Simulation summary

The 119Sn Mössbauer effect in In6Ga5Sn (C2/m) was studied in DFT (r2SCAN), where its isomer shift against CaSnO3 or SnO2 (Sn) equals 2.63 mm/s, its quadrupole splitting (Sn) equals 0.97 mm/s, its field gradient Vzz (Sn) equals -11.3 ×10²¹ V/m² and its field gradient's asymmetry (Sn) equals 0.51.
Within DFT (r2SCAN), Y5ScAl4 (P4/mmm) is found to have an interband ε2 (0.5 eV) of 24, an interband ε2 (0.75 eV) of 19, an interband ε2 (1 eV) of 22, an interband ε2 (1.25 eV) of 29, an interband ε2 (1.5 eV) of 36 and an interband ε2 (2 eV) of 25.
TiTaCrCo (F-43m) was studied in DFT (r2SCAN), where its mean Bader charge (Ti) equals 1.26 e, its mean Bader charge (Ta) equals 0.43 e, its mean Bader charge (Cr) equals -0.51 e and its mean Bader charge (Co) equals -1.18 e.
TbPd2Sn (Fm-3m) was studied in DFT (r2SCAN), where its electrons per atom (filled shells, Sn 5p) equals 2.9 and its band centre from the Fermi level (filled shells, Sn 5p) equals -3.03 eV.
SrIrF6·2H2O (P21/c) was studied in DFT (r2SCAN), where its effective density of valence states at 300 K equals 5e+20 per cm³, its distance to the next valence band of its spin equals 0.00 eV and its distance to the valence top of the other spin equals 0.26 eV.
Within r2SCAN+rVV10, Ba8Sb5H (I-4) is found to have a field gradient Vzz (H) of -0.029 ×10²¹ V/m², a field gradient's asymmetry (H) of 0.00, a quadrupole coupling size (H) of 0.0020 MHz and a highest NQR line (H) of 0.0015 MHz.
SrLaAsS (R3m) was studied in r2SCAN+rVV10, where its energy of formation equals -2.1 eV per atom.
LaSb3Se6 (P21/m) was studied in r2SCAN+rVV10, where its electrons per atom (filled shells, La 5d) equals 1.8, its electrons per atom (filled shells, La 4f) equals 0.2, its band centre from the valence band top (filled shells, La 4f) equals -1.56 eV, its electrons per atom (filled shells, Sb 5s) equals 1.9, its band centre from the valence band top (filled shells, Sb 5s) equals -8.47 eV and its electrons per atom (filled shells, Sb 5p) equals 2.5.
NH4AgMoSe4 (P1) was studied in r2SCAN+rVV10, where its electrons per atom (filled shells, Ag 4d) equals 9.7, its band centre from the valence band top (filled shells, Ag 4d) equals -4.16 eV, its electrons per atom (filled shells, Mo 4d) equals 4.7, its band centre from the valence band top (filled shells, Mo 4d) equals -3.09 eV, its electrons per atom (filled shells, N 2p) equals 4.2 and its band centre from the valence band top (filled shells, N 2p) equals -9.69 eV.
Within DFT (r2SCAN), Y2Ga5 (C2/m) is found to have a plasma frequency of 3.36 eV, a rms Fermi velocity of 6.01 ×10⁵ m/s, a resistivity times mean free path of 27.3 ×10⁻¹⁶ Ω m², a lowest plasma frequency of 3.01 eV, a highest plasma frequency of 3.58 eV and a resistivity times mean free path along best axis of 25.0 ×10⁻¹⁶ Ω m².
Within DFT (r2SCAN), NiPt6Cu5 (P2/m) is found to have a magnetisation of 0.14 T and a spin polarisation at Fermi level of -35 %.
Within r2SCAN+rVV10, the 237Np Mössbauer spectrum of FeNpI6 (P-31m) is found to have an isomer shift against NpAl2 (Np) of 4 mm/s.
C12H10N2NiO4 (C2/c) was studied in r2SCAN+rVV10, where its mean Bader basin volume (N) equals 13.1 Å³, its mean Bader basin volume (H) equals 6.4 Å³, its mean Bader basin volume (Ni) equals 8.8 Å³, its mean Bader basin volume (C) equals 10.4 Å³ and its mean Bader basin volume (O) equals 15.6 Å³.
Within DFT (r2SCAN), FePt5Ga2 (Cmmm) (remark: metallic, and in good metals electrons carry most of the heat) is found to have a bulk over shear modulus of 2.81, a longitudinal sound speed of 4.44 km/s, a transverse sound speed of 2.18 km/s, a mean sound speed of 2.45 km/s, a Debye temperature of 298 K and a minimum lattice thermal conductivity of 0.82 W/(m K).
Within r2SCAN+rVV10, Rb2PbPuBr8 (P2/m) is found to have an energy above hull of 98 meV/atom, a cohesive energy of 3.23 eV/atom, a density of 4.46 g/cm³ and a formation energy with spin-orbit coupling of -1.525 eV/atom.
Within r2SCAN+rVV10, Ba6RhAs2Br3 (C2/m) is found to have an electrons per atom (filled shells, Ba 5p) of 6.0, a band centre from the valence band top (filled shells, Ba 5p) of -12.84 eV, an electrons per atom (filled shells, Rh 4d) of 9.2, a band centre from the valence band top (filled shells, Rh 4d) of -0.56 eV, an electrons per atom (filled shells, As 4s) of 1.8 and a band centre from the valence band top (filled shells, As 4s) of -8.29 eV.